{"compound": "HfZrO₄", "space_group": "Pc, No. 7", "system": "defect pair of a W substitutional on Hf and an Y substitutional on Hf, polar orthorhombic phase, Hf and Zr in alternate (001) planes, charge -1, spin 1, about C1 symmetry, nucleus: Zr with 7 O at 2.04 to 2.31 Å, 3.43 Å from the atom with the most spin", "method": "DD-PBE0 on HSE06 geometries", "spin-up minus spin-down electron count in the atom's Voronoi cell [electrons]": 0.007}
{"compound": "adsorbate-free Cu (100) facet", "system": "Si atom (in H8NSi3; bonded to 3 H and N) of reacted trisilylamine (split into H8NSi3 (on Cu) and H (on Cu)), adsorbed at a surface density of 0.99 × 10¹⁴ per cm²", "method": "PBEsol ΔSCF on r²SCAN+rVV10 geometries", "remark": "not checked against measurements; other products may be lower", "Si 2p3/2 CLS (reference: Si bonded to 3 H and N in SiH₃(NSi₂H₆) gas, WF of the adsorbate-free surface added) [eV]": -1.45}
{"compound": "bare Ir(111)", "system": "intact adsorbed MeNH2, coverage 0.98 per nm²", "method": "r²SCAN on r²SCAN+rVV10 geometries", "work function after adsorption [eV]": 4.43}
{"compound": "fluorinated monoclinic HfO2(001), with 7.6 bridging F per nm², after adsorbing 7.6 HF per nm²", "system": "removal of one surface atom as H2O(g), 1.05 nm² cell", "method": "r²SCAN+rVV10", "remark": "not checked against measurements; a rebuilt layer, which a real surface needn't reach; an upper bound; the starting surface has a lower form", "removal energy at the easiest site found, with any ligands taken from the surface [eV]": 1.15}
{"compound": "aqueous HF₂⁻ attack on the Si-H bond of the H-rich nitride or polysilazane model cluster SiH₂(NH₂)-H", "system": "3 additional explicit water molecules, 1 M etchant, associative mechanism", "method": "ωB97M-V/C-PCM//B3LYP-D4", "remark": "this method missed its lab check; probably overstates the barrier, as another protonated group would leave first", "ΔG‡ at 25 °C (maximum rise in G from the reactants or any prior minimum) [kJ/mol]": 63.7, "base-10 logarithm of the per-bond Eyring rate in s⁻¹ at 25 °C and an etchant concentration of 1 mol L⁻¹": 1.6}
{"compound": "the aqueous cleavage of the Ge-O bond of Ge(SiH3)3-OH (a cluster model of SiGe) by water", "system": "3 further explicit waters, in pure water, direct path with no adduct", "method": "ωB97M-V/SMD//B3LYP-D4", "remark": "this method missed its lab check", "gas-phase electronic contribution to the activation free energy at 25 °C [kJ/mol]": 70.3, "contribution of implicit solvation to the free energy of activation at 25 °C [kJ/mol]": -5.6, "zero-point energy contribution to the Gibbs free energy of activation at 25 °C [kJ/mol]": -3.7, "thermal correction to ΔH‡ at 25 °C (ZPE not included) [kJ/mol]": -2.4, "activation entropy term −TΔS‡ at 25 °C [kJ/mol]": 48.8}
{"compound": "HfSiO4", "space_group": "I41/amd", "system": "Be on Si's site", "method": "r2SCAN meta-GGA", "nearest-neighbor Be-O distance (charge state -1) [angstrom]": 1.61, "Be off-site displacement, q = -1 [angstrom]": 0.12, "nearest-neighbor Be-O distance (charge state -2) [angstrom]": 1.63, "Be off-site displacement, q = -2 [angstrom]": 0.01}
{"compound": "vitreous As₂Se₃", "system": "reaction As-As + H2 → As-H + H-As of one molecule with one As-As bond, at one 2.54 Å bond picked as typical, with the attacked As bonded to 2 Se and 1 As, and the leaving As to 2 Se and 1 As at angles of 86° and 96° to the bond, in the product", "method": "r²SCAN+rVV10", "remark": "a learned potential made the glass", "atoms-in-molecules (AIM) charge on the As undergoing attack [e]": 0.59, "Bader charge of the leaving arsenic [e]": 0.58, "q_Bader(attacking H of the molecule) [e]": -0.24, "net Bader charge on the transferring H [e]": -0.21}